Crystal	System	Theory	Remark	Result
non-crystalline SiOₓ of composition x = 1.5 (Si44O66 cell)	one NH3 molecule, at one cell's bottleneck, in a ring of 7 Si and 5 O atoms, centred 1.57 Å from the nearest atom of the undisturbed glass, closest contact H to O 1.80 Å, at the transition state	r2SCAN+rVV10	the glass is a bond-switching model; for the intact gas, which may also react with the glass; a lower path may be missing	7th highest harmonic frequency of the guest (host atoms fixed) 890 1/cm; 8th highest harmonic frequency of the guest (host atoms fixed) 750 1/cm; 9th highest harmonic frequency of the guest (host atoms fixed) 510 1/cm; 10th highest harmonic frequency of the guest (host atoms fixed) 390 1/cm; 11th highest harmonic frequency of the guest (host atoms fixed) 230 1/cm
amorphous Al3O3N	one triplet O2 molecule, at one cell's bottleneck, centred 1.4 Å from the nearest atom of the undisturbed glass, closest contact O to Al 1.93 Å, at the transition state	r2SCAN+rVV10	a learned potential made the glass; bonds of the glass change; the search can miss sites where the gas takes an electron or reacts; for the intact gas, which may also react with the glass; the gas reacts beyond the saddle; the gas is partly an ion, which semilocal DFT favours; some of the gas's spin passes to the glass; a lower path may be missing	highest harmonic vibrational wavenumber of the guest in the rigid glass 1020 1/cm; 2nd highest harmonic frequency from the guest-only partial Hessian 510 1/cm; 3rd highest harmonic frequency of the guest (host atoms fixed) 400 1/cm; 4th highest harmonic frequency of the guest (host atoms fixed) 330 1/cm; 5th highest harmonic frequency of the guest (host atoms fixed) 290 1/cm
amorphous GeS2	one N2 molecule, at one cell's lowest site, centred 3.78 Å from the nearest atom of the undisturbed glass, closest contact N to S 3.28 Å, at rest	r2SCAN+rVV10	a learned potential made the glass	highest harmonic vibrational wavenumber of the guest in the rigid glass 2490 1/cm; 2nd highest harmonic frequency from the guest-only partial Hessian 110 1/cm; 3rd highest harmonic frequency of the guest (host atoms fixed) 90 1/cm; 4th highest harmonic frequency of the guest (host atoms fixed) 60 1/cm; 5th highest harmonic frequency of the guest (host atoms fixed) 60 1/cm; 6th highest harmonic frequency of the guest (host atoms fixed) 40 1/cm
vitreous La2Si2O7	one H2O molecule, at one cell's bottleneck, in a ring of 2 La, 3 Si and 5 O atoms, centred 1.6 Å from the nearest atom of the undisturbed glass, closest contact H to O 1.39 Å, at the transition state	r2SCAN+rVV10	a learned potential made the glass; bonds of the glass change; for the intact gas, which may also react with the glass; a lower path may be missing	highest harmonic vibrational wavenumber of the guest in the rigid glass 2670 1/cm; 2nd highest harmonic frequency from the guest-only partial Hessian 2520 1/cm; 3rd highest harmonic frequency of the guest (host atoms fixed) 1510 1/cm; 4th highest harmonic frequency of the guest (host atoms fixed) 1060 1/cm; 5th highest harmonic frequency of the guest (host atoms fixed) 930 1/cm; 6th highest harmonic frequency of the guest (host atoms fixed) 910 1/cm
amorphous Si30B8O72 (borosilicate glass, 4 B : 15 Si)	one NH3 molecule, at one cell's bottleneck, in a ring of 7 Si, 1 B and 8 O atoms, centred 1.77 Å from the nearest atom of the undisturbed glass, closest contact H to O 2.14 Å, at the transition state	r2SCAN+rVV10	the glass is a bond-switching model; a lower path may be missing	highest harmonic vibrational wavenumber of the guest in the rigid glass 3620 1/cm; 2nd highest harmonic frequency from the guest-only partial Hessian 3580 1/cm; 3rd highest harmonic frequency of the guest (host atoms fixed) 3460 1/cm; 4th highest harmonic frequency of the guest (host atoms fixed) 1670 1/cm; 5th highest harmonic frequency of the guest (host atoms fixed) 1650 1/cm; 6th highest harmonic frequency of the guest (host atoms fixed) 1110 1/cm
vitreous ZrSiO4	one H2O molecule, at one cell's bottleneck, in a ring of 4 Zr, 3 Si and 7 O atoms, centred 2.29 Å from the nearest atom of the undisturbed glass, closest contact H to O 1.90 Å, at the transition state	r2SCAN+rVV10	a learned potential made the glass; for the intact gas, which may also react with the glass	highest harmonic vibrational wavenumber of the guest in the rigid glass 3750 1/cm; 2nd highest harmonic frequency from the guest-only partial Hessian 3650 1/cm; 3rd highest harmonic frequency of the guest (host atoms fixed) 1610 1/cm; 4th highest harmonic frequency of the guest (host atoms fixed) 590 1/cm; 5th highest harmonic frequency of the guest (host atoms fixed) 490 1/cm; 6th highest harmonic frequency of the guest (host atoms fixed) 400 1/cm
vitreous MgSiO3	one N2 molecule, at one cell's lowest site, centred 2.3 Å from the nearest atom of the undisturbed glass, closest contact N to Mg 2.39 Å, at rest	r2SCAN+rVV10	a learned potential made the glass; bonds of the glass change	highest harmonic vibrational wavenumber of the guest in the rigid glass 2480 1/cm; 2nd highest harmonic frequency from the guest-only partial Hessian 290 1/cm; 3rd highest harmonic frequency of the guest (host atoms fixed) 230 1/cm; 4th highest harmonic frequency of the guest (host atoms fixed) 190 1/cm; 5th highest harmonic frequency of the guest (host atoms fixed) 180 1/cm; 6th highest harmonic frequency of the guest (host atoms fixed) 120 1/cm
silicon-rich a-SiN:H ([H] = 13 at.%, cell composition Si52N56H16)	one N2 molecule, at one cell's bottleneck, in a ring of 6 Si and 3 N atoms, centred 1.44 Å from the nearest atom of the undisturbed glass, closest contact N to N 2.18 Å, at the transition state	r2SCAN+rVV10	the glass is a bond-switching model; for the intact gas, which may also react with the glass; the gas is partly an ion, which semilocal DFT favours	highest harmonic vibrational wavenumber of the guest in the rigid glass 2160 1/cm; 2nd highest harmonic frequency from the guest-only partial Hessian 420 1/cm; 3rd highest harmonic frequency of the guest (host atoms fixed) 370 1/cm; 4th highest harmonic frequency of the guest (host atoms fixed) 310 1/cm; 5th highest harmonic frequency of the guest (host atoms fixed) 260 1/cm
amorphous GeSe2	one H2O molecule, at one cell's lowest site, centred 3.13 Å from the nearest atom of the undisturbed glass, closest contact H to Se 2.61 Å, at rest	r2SCAN+rVV10	a learned potential made the glass	highest harmonic vibrational wavenumber of the guest in the rigid glass 3790 1/cm; 2nd highest harmonic frequency from the guest-only partial Hessian 3660 1/cm; 3rd highest harmonic frequency of the guest (host atoms fixed) 1570 1/cm; 4th highest harmonic frequency of the guest (host atoms fixed) 360 1/cm; 5th highest harmonic frequency of the guest (host atoms fixed) 280 1/cm; 6th highest harmonic frequency of the guest (host atoms fixed) 210 1/cm
a-Si:H with C_H = 10 at.% (simulation cell: H12Si108)	one Kr atom, at one cell's lowest site, centred 2.32 Å from the nearest atom of the undisturbed glass, closest contact Kr to H 2.53 Å, at rest	r2SCAN+rVV10	a learned potential made the glass	highest harmonic vibrational wavenumber of the guest in the rigid glass 120 1/cm; 2nd highest harmonic frequency from the guest-only partial Hessian 70 1/cm; 3rd highest harmonic frequency of the guest (host atoms fixed) 40 1/cm
organosilicate glass (SiCOH) with one methyl group to each Si (modelled as Si22C22O33H66)	one Cl2 molecule, at one cell's lowest site, centred 2.2 Å from the nearest atom of the undisturbed glass, closest contact Cl to O 2.58 Å, at rest	r2SCAN+rVV10	the glass is a bond-switching model; for the intact gas, which may also react with the glass	highest harmonic vibrational wavenumber of the guest in the rigid glass 510 1/cm; 2nd highest harmonic frequency from the guest-only partial Hessian 140 1/cm; 3rd highest harmonic frequency of the guest (host atoms fixed) 130 1/cm; 4th highest harmonic frequency of the guest (host atoms fixed) 110 1/cm; 5th highest harmonic frequency of the guest (host atoms fixed) 80 1/cm; 6th highest harmonic frequency of the guest (host atoms fixed) 70 1/cm
amorphous SiBCN with 8% H (modelled as Si28B24N54C8H10)	one NO molecule, at one cell's lowest site, centred 2.65 Å from the nearest atom of the undisturbed glass, closest contact O to H 2.35 Å, at rest	r2SCAN+rVV10	the glass is a bond-switching model; the search can miss sites where the gas takes an electron or reacts; for the intact gas, which may also react with the glass	highest harmonic vibrational wavenumber of the guest in the rigid glass 1910 1/cm; 2nd highest harmonic frequency from the guest-only partial Hessian 190 1/cm; 3rd highest harmonic frequency of the guest (host atoms fixed) 100 1/cm; 4th highest harmonic frequency of the guest (host atoms fixed) 80 1/cm; 5th highest harmonic frequency of the guest (host atoms fixed) 70 1/cm; 6th highest harmonic frequency of the guest (host atoms fixed) 50 1/cm
vitreous SnO2	one H2O molecule, at one cell's lowest site, centred 1.91 Å from the nearest atom of the undisturbed glass, closest contact H to O 1.34 Å, at rest	r2SCAN+rVV10	a learned potential made the glass; for the intact gas, which may also react with the glass	7th highest harmonic frequency of the guest (host atoms fixed) 510 1/cm; 8th highest harmonic frequency of the guest (host atoms fixed) 360 1/cm; 9th highest harmonic frequency of the guest (host atoms fixed) 260 1/cm
vitreous Nb2O5	one N2 molecule, at one cell's lowest site, centred 2.73 Å from the nearest atom of the undisturbed glass, closest contact N to O 2.66 Å, at rest	r2SCAN+rVV10	a learned potential made the glass	highest harmonic vibrational wavenumber of the guest in the rigid glass 2480 1/cm; 2nd highest harmonic frequency from the guest-only partial Hessian 230 1/cm; 3rd highest harmonic frequency of the guest (host atoms fixed) 210 1/cm; 4th highest harmonic frequency of the guest (host atoms fixed) 170 1/cm; 5th highest harmonic frequency of the guest (host atoms fixed) 140 1/cm; 6th highest harmonic frequency of the guest (host atoms fixed) 120 1/cm
vitreous TiSi2O6	one H2O molecule, at one cell's bottleneck, in a ring of 4 Ti, 5 Si and 9 O atoms, centred 1.92 Å from the nearest atom of the undisturbed glass, closest contact H to O 2.21 Å, at the transition state	r2SCAN+rVV10	a learned potential made the glass; a lower path may be missing	7th highest harmonic frequency of the guest (host atoms fixed) 300 1/cm; 8th highest harmonic frequency of the guest (host atoms fixed) 200 1/cm
vitreous HfO2	one triplet O2 molecule, at one cell's lowest site, centred 1.62 Å from the nearest atom of the undisturbed glass, closest contact O to Hf 2.27 Å, at rest	r2SCAN+rVV10	a learned potential made the glass; bonds of the glass change; the search can miss sites where the gas takes an electron or reacts	highest harmonic vibrational wavenumber of the guest in the rigid glass 1490 1/cm; 2nd highest harmonic frequency from the guest-only partial Hessian 340 1/cm; 3rd highest harmonic frequency of the guest (host atoms fixed) 280 1/cm; 4th highest harmonic frequency of the guest (host atoms fixed) 220 1/cm; 5th highest harmonic frequency of the guest (host atoms fixed) 200 1/cm; 6th highest harmonic frequency of the guest (host atoms fixed) 160 1/cm
vitreous Ta3N5	one H2 molecule, at one cell's lowest site, centred 2.31 Å from the nearest atom of the undisturbed glass, closest contact H to N 2.12 Å, at rest	r2SCAN+rVV10	a learned potential made the glass; for the intact gas, which may also react with the glass	highest harmonic vibrational wavenumber of the guest in the rigid glass 4090 1/cm; 2nd highest harmonic frequency from the guest-only partial Hessian 730 1/cm; 3rd highest harmonic frequency of the guest (host atoms fixed) 670 1/cm; 4th highest harmonic frequency of the guest (host atoms fixed) 520 1/cm; 5th highest harmonic frequency of the guest (host atoms fixed) 480 1/cm; 6th highest harmonic frequency of the guest (host atoms fixed) 410 1/cm
vitreous Sc2O3	one H2 molecule, at one cell's lowest site, centred 2.11 Å from the nearest atom of the undisturbed glass, closest contact H to O 2.06 Å, at rest	r2SCAN+rVV10	a learned potential made the glass; bonds of the glass change; for the intact gas, which may also react with the glass	highest harmonic vibrational wavenumber of the guest in the rigid glass 4140 1/cm; 2nd highest harmonic frequency from the guest-only partial Hessian 730 1/cm; 3rd highest harmonic frequency of the guest (host atoms fixed) 580 1/cm; 4th highest harmonic frequency of the guest (host atoms fixed) 530 1/cm; 5th highest harmonic frequency of the guest (host atoms fixed) 400 1/cm; 6th highest harmonic frequency of the guest (host atoms fixed) 340 1/cm